DFT results

With HSE06+D3, we obtain for triclinic GaBr2I (No. 2) (under an applied pressure of 8 GPa) a lowest q = 0 optical phonon frequency ν_opt (minus sign if imaginary) of 41.83 cm^-1.
With r²SCAN, we obtain for tetragonal KCaAs (No. 129) a conduction-band effective mass of 0.27 m₀.
Calculations on trigonal C2GeSi (No. 156) with GGA-PBEsol yield a volume of 11.9 Å³/atom.
Calculations on tetragonal Ag3CuCl4 (No. 121) ((100) plane strained biaxially by +2.4%) with GFN1-xTB (tight binding) (remark: without LO-TO splitting) yield a highest Γ-point phonon frequency of 245 cm^-1.
Calculations on monoclinic Mg3ZnCl8 (No. 5) with GGA-PBEsol (remark: doubtful) yield a volume of 29.2 Å³/atom.
With r²SCAN, we obtain for tetragonal LiAcPb2Se4 (No. 139) (remark: doubtful) a mean clamped-ion dielectric constant of 10.77 and a direction-averaged n(0) of 3.281.
Calculations on tetragonal Sr2Ca2SbBiO (No. 107) with r²SCAN yield a calculated bandgap of 1.17 eV.
Calculations on hexagonal Hf4AsN2S (No. 187) (with the lattice vectors of Hf4AuN2S) with GGA-PBEsol yield a phonon resistivity ρ_ph perpendicular to c at T = 300 K of 33.15 μΩ-cm, a phonon contribution to the c-axis resistivity at 300 K of 38.64 μΩ-cm, an electron-phonon mass enhancement parameter λ of 0.604 and an electronic MFP λ_e (T = 300 K) of 4.708 nm.
Calculations on RuCu8 (I4/mmm) with GFN1-xTB (tight binding) yield a lowest q = 0 optical phonon frequency ν_opt (minus sign if imaginary) of 76.22 cm^-1.
With GGA-PBEsol, we obtain for trigonal MnHgS2 (No. 156) an electronic density of states near the Fermi level (within about 0.4 eV) of 0.166 states/eV per atom, a spin polarisation near the Fermi level of -46.94 % and a highest spin magnetic moment among all atomic sites of 4.311 Bohr magnetons.
With r²SCAN, we obtain for triclinic Na3InI2Cl4 (No. 2) a conduction-band effective mass of 0.70 m₀.
Calculations on δ-AuSn (No. 194) (uniaxially strained by +1% along [11-20], zero transverse strain) with LDA (VWN) yield an electronic density of states near the Fermi level (within about 0.2 eV) of 0.331 states/eV per atom and an average electron speed at the Fermi level of 11.32 10⁵ m/s.
With optPBE-vdW, we obtain for monoclinic Ti10CdIn (No. 12) (-2% [100] uniaxial strain) an electronic density of states near the Fermi level (within about 0.4 eV) of 1.394 states/eV per atom, a strain energy per atom of 1.385 meV atom⁻¹ and a uniaxial stress (+ tensile, − compressive) of -0.978 GPa.
Calculations on hexagonal BaCdOPo (No. 186) ((10-10) plane strained biaxially by +1.5%) with GGA-PBEsol (remark: without LO-TO splitting) yield a highest Γ-point phonon frequency of 477 cm^-1.
With r²SCAN, we obtain for trigonal In5AlP4As2 (No. 156) (with the lattice vectors of In5AlP4Sb2) an average nearest-neighbor distance of 2.592 angstrom and an average distance from the As site to its 4 nearest neighbors of 2.671 angstrom.
Calculations on Zr2Fe2Al (Immm) (+3% uniaxial strain along [100]) with LDA yield an electronic density of states near the Fermi level (within about 0.2 eV) of 0.762 states/eV per atom, a strain energy per atom of 5.774 meV atom⁻¹ and a uniaxial stress (+ tensile, − compressive) of 4.037 GPa.